At the DFT (r2SCAN) level, InGa₂Sn₃ (space group Pn3̄m) shows a volume of 26.4 Å^3/atom.
According to r2SCAN+rVV10, Ba₂SiAs₂ (space group P2₁/c) has a volume of 30.6 Å^3/atom.
At the r2SCAN+rVV10 level, C₁₂H₁₆BrNO₃ (space group P1̄) shows a volume of 8.9 Å^3/atom.
At the DFT (r2SCAN) level, NiIrCuGa (space group Pmmm) shows a volume of 12.5 Å^3/atom.
At the DFT (r2SCAN) level, SrZn₃Al (space group I4mm) shows a volume of 20.6 Å^3/atom.
At the r2SCAN+rVV10 level, Rb3Dy3US8 (space group R-3m) shows a volume of 28.6 Å^3/atom.
At the DFT (r2SCAN) level, YScPd₂Ga₂ (space group P3̄m1) shows a volume of 18.6 Å^3/atom.
At the DFT (r2SCAN) level, Sc6PtBi2 (space group P-62m) shows a volume of 23.5 Å^3/atom.
At the DFT (r2SCAN) level, BiPoO₄ (space group Cc) shows a volume of 14.8 Å^3/atom.
According to r2SCAN+U, FrCuFeF₆ (space group P1) has a volume of 15.8 Å^3/atom.
According to r2SCAN+rVV10, C₁₆H₁₆N₄ (space group P1̄) has a volume of 9.0 Å^3/atom.
At the r2SCAN+rVV10 level, Ba₄Rh (space group Cmce) shows a volume of 50.9 Å^3/atom.
According to r2SCAN+U+rVV10, KCaVCl₆ (space group P3̄1c) has a volume of 28.0 Å^3/atom.
At the DFT (r2SCAN) level, Zr₃MnB₇ (space group Cmcm) shows a volume of 10.1 Å^3/atom.
At the DFT (r2SCAN) level, KLi₃SiS₄ (space group P1̄) shows a volume of 20.7 Å^3/atom.
According to r2SCAN+rVV10, Ba3PbBr8 (space group I4/mmm) has a volume of 36.2 Å^3/atom.
According to DFT (r2SCAN), KReF5 (space group C2/c) has a volume of 18.8 Å^3/atom.
According to DFT (r2SCAN), Sc2IrPt3Si4 (space group P-4m2) has a volume of 16.0 Å^3/atom.
At the r2SCAN+rVV10 level, ScPaCl₆ (space group C2/m) shows a volume of 27.3 Å^3/atom.
According to DFT (r2SCAN), Sc₂PtGa₃ (space group Pmm2) has a volume of 17.6 Å^3/atom.
According to DFT (r2SCAN), Ba₆AgAu (space group R3̄) has a volume of 54.9 Å^3/atom.
At the DFT (r2SCAN) level, Y2AuN (space group Cmcm) shows a volume of 19.0 Å^3/atom.
At the DFT (r2SCAN) level, Am₄Cm₆O₁₉ (space group Cm) shows a volume of 13.8 Å^3/atom.
At the DFT (r2SCAN) level, YVN₂ (space group P6₃/mmc) shows a volume of 11.2 Å^3/atom.